First-principles data

| crystal | symmetry | system | theory | remark | E_form [eV] |
|---|---|---|---|---|---|
| RbNaPtAs2 | C2/c | neutral Li interstitial, 30-atom cell, from the pure elements | vdW-DF | doubtful: it includes the strain energy of another functional's geometry | 0.71 |
| Mg₂Cd₂ZnTe₅ | I4̄m2 | neutral missing Zn atom, 50-atom cell, from the pure elements | r²SCAN+D3(BJ)-ATM | doubtful: it includes the strain energy of another functional's geometry | 3.15 |
| MgSc₃N | P1 | neutral missing Sc atom (site 1 of 6), 30-atom cell, from the pure elements | HSE | doubtful: it includes the strain energy of another functional's geometry | 2.96 |
| ZrCoZn₄ | Pmma | neutral antisite Zn on the Co sublattice, 24-atom cell, from the pure elements | r²SCAN | - | 0.18 |
| Sc2AsTe | P63/mmc | neutral As interstitial, 32-atom cell, from the pure elements | BEEF-vdW | doubtful: it includes the strain energy of another functional's geometry | 3.49 |
| Sc₂NO | R3̄m | neutral B at an interstitial site, 28-atom cell, from the pure elements | MACE-MPA-0 (machine-learned potential) | - | 4.15 |
| CdHgZn₂Te₄ | Pmm2 | neutral antisite Zn on the Cd sublattice, 32-atom cell, from the pure elements | r²SCAN | - | 0.02 |
| Ti6Al2N | P-3m1 | neutral Ti-on-Al antisite, 27-atom cell, from the pure elements | r²SCAN | - | 1.45 |
| CaMg₄Rh | Pmma | neutral antisite Mg on the Ca sublattice, 24-atom cell, from the pure elements | HSE | doubtful: it includes the strain energy of another functional's geometry | 0.67 |
| Sc₃O | P6₃22 | neutral missing Sc atom, 24-atom cell, O-rich | GGA-PBEsol | - | 0.13 |
| ordered Mg₀.₈Zn₀.₂Cu | P4/mmm | neutral missing Mg atom (8-fold site), 40-atom cell, from the pure elements | r²SCAN+D3(BJ)-ATM | - | 1.77 |
| Rb₂AgCrCl₆ | Fm3̄m | neutral antisite Rb on the Ag sublattice, 40-atom cell, from the pure elements | PET-OMat-S (machine-learned potential) | - | -2.29 |
| ordered InAs₀.₇₅Sb₀.₂₅ | Pmm2 | neutral F at an interstitial site, 32-atom cell, from the pure elements | r²SCAN | - | -2.63 |
| Na₅Co₂S₄Br | I4mm | neutral missing Co atom, 36-atom cell, from the pure elements | r²SCAN | doubtful | 2.09 |
| MgTa₂Pd₉ | P4/mmm | neutral N at an interstitial site, 24-atom cell, from the pure elements | HSE | doubtful: it includes the strain energy of another functional's geometry | 1.29 |
| Ac2PH2Br | P-3m1 | neutral O interstitial, 24-atom cell, from the pure elements | optB88-vdW | doubtful: it includes the strain energy of another functional's geometry | -3.82 |
| MgPdCuO₄ | Imma | neutral antisite Mg on the Pd sublattice, 28-atom cell, from the pure elements | r²SCAN+D3(BJ)-ATM | - | -4.19 |
| CuI₃ | P1̄ | neutral missing I atom (site 2 of 3), 32-atom cell, Cu-rich | HSE | doubtful: it includes the strain energy of another functional's geometry | -0.15 |
| Ga₇AlN₅P₃ | Pm | neutral missing Ga atom (site 1 of 7), 32-atom cell, from the pure elements | PET-OMat-S (machine-learned potential) | - | 3.63 |
| BaTiV₂O₈ | C2/m | neutral antisite vanadium on the Ti sublattice, 48-atom cell, from the pure elements | HSE | doubtful: it includes the strain energy of another functional's geometry | 2.08 |
| TiCu2Al | P63/mmc | neutral Ti-on-Al antisite, 32-atom cell, from the pure elements | HSE | doubtful: it includes the strain energy of another functional's geometry | 1.85 |
| ScNbSi | P4/nmm | neutral Sc vacancy, 24-atom cell, from the pure elements | BEEF-vdW | doubtful: it includes the strain energy of another functional's geometry | 3.42 |
| K2TlInO4 | P2/m | neutral O vacancy (next to 2 In and 1 Tl), 32-atom cell, from the pure elements | GGA-PBEsol | - | 3.24 |
| NbRh5Si | P4/mmm | neutral N interstitial, 28-atom cell, from the pure elements | r²SCAN | - | 0.39 |